Compound; Case; Functional; Remark; Energy difference from the polar Pca2_1 phase, E − E(Pca2_1) [meV per formula unit]
monoclinic (P21/c) ZrO2 with Y on 12.5% and Ti on 6.25% of cation sites and compensating vacancies on 3.12% of O sites; fully relaxed, single Zr26Y4Ti2O62 SQS; HSE06 on r²SCAN+rVV10 geometries; "not checked against measurements; the polar phase is strongly distorted"; -38.8
HfO2 with the monoclinic P21/c structure, N incorporated on 6.25% of anion sites, O-site vacancies (3.12%) providing charge compensation; no applied stress or strain, modeled with a Hf32O58N4 cell; HSE06 on r²SCAN+rVV10 geometries; not checked against measurements; -80.7
(La, Nb) co-doped monoclinic HfO2 (P21/c) with 6.25% La and 6.25% Nb on the cation sites; fully relaxed, single Hf28La2Nb2O64 SQS; HSE06 on r²SCAN+rVV10 geometries; not checked against measurements; -47.8
(Y, Ta) co-doped monoclinic ZrO2 (P21/c) with 12.5% Y and 12.5% Ta on the cation sites; fully relaxed, single Zr24Y4Ta4O64 SQS; DFT (LDA); not checked against measurements; -24.1
monoclinic (P21/c) ZrO2 with La on 3.12% of the cation sites, Y on 3.12% of the cation sites and compensating vacancies on 1.56% of the O sites; stress-free, one quasi-random Zr30LaYO63 cell; DFT (LDA); not checked against measurements; -20.6
(Sc,Ta)-codoped HfO2 in the non-polar Pbcn phase, with Sc on 3.12% and Ta on 3.12% of cation sites; fully relaxed, single Hf30ScTaO64 SQS; DFT (LDA); not checked against measurements; 116.6
ZrO2 with the monoclinic P21/c structure, Mn acceptors on 9.38% of the cation sublattice, O-site vacancies (4.69%) providing charge compensation; fully relaxed, single Zr29Mn3O61 SQS; r²SCAN+rVV10; "not checked against measurements; a more distorted form of the stress-free polar phase is lower"; -22.6
t-Hf0.5Zr0.5O2:Co (P42/nmc) with 6.25% Co on the cation sublattice and 3.12% charge-compensating V_O on the O sublattice; fully relaxed, single Hf15Zr15Co2O62 SQS; DFT-PBEsol; the same calculation in r2SCAN+rVV10 missed its lab check; 2.9
aluminum–silicon co-doped tetragonal Hf0.5Zr0.5O2 (P42/nmc), on 12.5% and 6.25% of cation sites respectively, with 3.12% of O sites vacant as compensation; fully relaxed, single Hf13Zr13Al4Si2O62 SQS; DFT (LDA); "the same calculation in r2SCAN+rVV10 missed its lab check; the polar phase is strongly distorted; the tetragonal cell is distorted, and is tetragonal only on average"; -98.3
antipolar Pbca phase of Hf0.5Zr0.5O2 with 9.38% Ti substitution on the cation sublattice; fully relaxed, single Zr15Hf14Ti3O64 SQS; r²SCAN+rVV10; not checked against measurements; -10.2
gadolinium–gallium co-doped tetragonal Hf0.5Zr0.5O2 (P42/nmc), on 6.25% and 6.25% of cation sites respectively, with 3.12% of O sites vacant as compensation; fully relaxed, single Hf14Zr14Gd2Ga2O62 SQS; DFT (LDA); the same calculation in r2SCAN+rVV10 missed its lab check; -35.5
antipolar orthorhombic (Pbca) Hf0.5Zr0.5O2 with Cd on 9.38% of the cation sites and compensating vacancies on 4.69% of the O sites; stress-free, one quasi-random Zr15Hf14Cd3O61 cell; DFT-PBEsol; "not checked against measurements; the polar phase is strongly distorted; a more distorted form of the stress-free polar phase is lower"; -25.2
t-ZrO2:La (P42/nmc) with 12.5% La on the cation sublattice and 3.12% charge-compensating V_O on the O sublattice; fully relaxed, single Zr28La4O62 SQS; r²SCAN+rVV10; "this method missed its lab check; the polar phase is strongly distorted"; -31.3
(Lu, Ta) co-doped monoclinic Hf0.5Zr0.5O2 (P21/c) with 6.25% Lu and 6.25% Ta on the cation sites; fully relaxed, single Hf14Zr14Lu2Ta2O64 SQS; DFT-PBEsol; not checked against measurements; -53.1
antipolar Pbca-ZrO2 with 6.25% of the host cations replaced by indium and 6.25% by niobium; fully relaxed, single Zr28In2Nb2O64 SQS; DFT-r2SCAN; not checked against measurements; -6.8
antipolar orthorhombic (Pbca) Hf0.5Zr0.5O2 with Ga on 3.12% of the cation sites, Sc on 3.12% of the cation sites and compensating vacancies on 1.56% of the O sites; stress-free, one quasi-random Hf15Zr15GaScO63 cell; r²SCAN+rVV10; not checked against measurements; -13.3
non-polar orthorhombic (Pbcn) HfO2 with Se on 6.25% of the anion sites; no applied stress or strain, modeled with a Hf32O60Se4 cell; HSE06 on r²SCAN+rVV10 geometries; not checked against measurements; -68.8
antipolar Pbca-HfO2 with 6.25% of the host cations replaced by yttrium and 6.25% by niobium; fully relaxed, single Hf28Y2Nb2O64 SQS; DFT-PBEsol; not checked against measurements; -14.9
antipolar orthorhombic (Pbca) Hf0.5Zr0.5O2 with Be on 9.38% of the cation sites and compensating vacancies on 4.69% of the O sites; stress-free, one quasi-random Zr15Hf14Be3O61 cell; r²SCAN+rVV10; not checked against measurements; -24.2
monoclinic (P21/c) HfO2 with Si on 6.25% of the cation sites; stress-free, one quasi-random Hf30Si2O64 cell; DFT-PBEsol; not checked against measurements; -53.2
antipolar Pbca phase of ZrO2 with 3.12% of the cations replaced by Y, another 3.12% by Ga and 1.56% of the O atoms removed for charge compensation; fully relaxed, single Zr30YGaO63 SQS; r²SCAN+rVV10; not checked against measurements; -11.4
(Sc, Nb)-codoped t-ZrO2 (P42/nmc) with dopants on 12.5% and 12.5% of cation sites, respectively; fully relaxed, single Zr24Sc4Nb4O64 SQS; HSE06 on r²SCAN+rVV10 geometries; the same calculation in r2SCAN+rVV10 missed its lab check; 24.9
tetragonal (P42/nmc) HfO2 with Sc on 6.25% of the cation sites, compensating vacancies on 1.56% of the O sites and uncompensated vacancies on 3.12% of the O sites; stress-free, one quasi-random Hf30Sc2O61 cell; r²SCAN+rVV10; "this method missed its lab check; the tetragonal cell is distorted, and is tetragonal only on average"; 36.6
antipolar orthorhombic (Pbca) Hf0.5Zr0.5O2 doped with 3.12 cat.% Pb, charge-compensated by oxygen vacancies on 1.56% of the O sites; fully relaxed, single Zr16Hf15PbO63 SQS; DFT-PBEsol; not checked against measurements; -10.4
monoclinic (P21/c) Hf0.5Zr0.5O2 with La on 3.12% of the cation sites, Ga on 3.12% of the cation sites and compensating vacancies on 1.56% of the O sites; stress-free, one quasi-random Hf15Zr15LaGaO63 cell; r²SCAN+rVV10; not checked against measurements; -19.0
antipolar Pbca phase of HfO2 with 6.25% of the cations replaced by Gd, another 3.12% by Ce and 1.56% of the O atoms removed for charge compensation; fully relaxed, single Hf29Gd2CeO63 SQS; DFT-PBEsol; not checked against measurements; -9.0
monoclinic (P21/c) ZrO2 with Y on 6.25% and Ce on 3.12% of cation sites and compensating vacancies on 1.56% of O sites; fully relaxed, single Zr29Y2CeO63 SQS; r²SCAN+rVV10; not checked against measurements; -15.7
antipolar orthorhombic (Pbca) Hf0.5Zr0.5O2 with Nb on 12.5% of the cation sites and N on 6.25% of the anion sites; stress-free, one quasi-random Hf14Zr14Nb4O60N4 cell; DFT-r2SCAN; not checked against measurements; -2.5
Hf0.5Zr0.5O2 with the monoclinic P21/c structure, Sb acceptors on 18.8% of the cation sublattice, O-site vacancies (4.69%) providing charge compensation; fully relaxed, single Hf13Zr13Sb6O61 SQS; r²SCAN+rVV10; not checked against measurements; 4.3
Hf0.5Zr0.5O2 (Pbcn, SG 60) with titanium at 18.8% of cation sites; fully relaxed, single Hf13Zr13Ti6O64 SQS; HSE06 on r²SCAN+rVV10 geometries; not checked against measurements; -38.8
aluminum–gadolinium co-doped tetragonal ZrO2 (P42/nmc), on 6.25% and 6.25% of cation sites respectively, with 3.12% of O sites vacant as compensation; fully relaxed, single Zr28Al2Gd2O62 SQS; r²SCAN+rVV10; "this method missed its lab check; a more distorted form of the stress-free polar phase is lower"; -63.0
tetragonal (P42/nmc) ZrO2 with La on 3.12% of the cation sites and Nb on 3.12% of the cation sites; stress-free, one quasi-random Zr30LaNbO64 cell; HSE06 on r²SCAN+rVV10 geometries; the same calculation in r2SCAN+rVV10 missed its lab check; 23.3